Calculated properties

When an O atom (bonded to 4 Ga; 3.52 Å from the defect) at an O vacancy holding two H (charge 0; as two H on metals; the missing O was bonded to 3 Ga; nearest metals Ga at 1.8 Å, Ga at 2.0 Å, Ga at 2.4 Å, Ga at 2.8 Å and Zn at 3.2 Å) in amorphous oxide with a metal composition of In:Ga:Zn = 1:4:1 is calculated with LAK on r2SCAN geometries (remark: such values missed their lab check; a learned potential made the glass), the quadrupole coupling C_Q of ¹⁷O is 3.15 MHz.
We ran B2GP-PLYP-D3(BJ)//ωB97X-D3(BJ) on dissociative ionization of gaseous AlH₂(NH₂) by electron impact to give AlH₂ + NH₂⁺ + 2 e⁻ (remark: not checked against measurements) and found that its thermochemical threshold energy at 0 K is 15.71 eV.
When an As–Pt defect pair (As_Si–Pt_Si) in Si (charge -1, spin 1, about C3v symmetry, nucleus: Si with 4 Si at 2.36 to 2.37 Å, 3.8 Å from the atom with the most spin, mean of 6 alike) is calculated with r2SCAN on HSE06 geometries (remark: the ground state is unsure; sensitive to the k-mesh; rough, as it's sensitive to the k-mesh; the isotropic part lacks core polarization), the isotropic ²⁹Si hyperfine coupling a is -20.3 MHz and the axial ²⁹Si hyperfine coupling b (A∥ = a + 2b) is -1.73 MHz.
We ran HSE06-D3(BJ)//r2SCAN+rVV10 on the reaction SiH3Cl(g) → SiH2Cl* + H* (dissociative adsorption) at the two atoms of one dimer (bare Ge and bare Ge) on otherwise H-passivated Ge(001)-2×1 surface (2.56 nm² cell) (remark: not checked against measurements) and found that its adsorption energy before reaction (negative if bound) is -0.50 eV and its reaction energy (from the separated reactants to the product) is -1.87 eV.